Calculated properties

formula & symmetry & method & remark & bulk elastic modulus [GPa] \\
\hline
tetragonal Mn$_{5}$C$_{3}$ & I4/mcm & MACE-MPA-0 (machine-learned potential) & doubtful: it relaxed to a cell whose proportions differ from the given one's by over 8% & 297 \\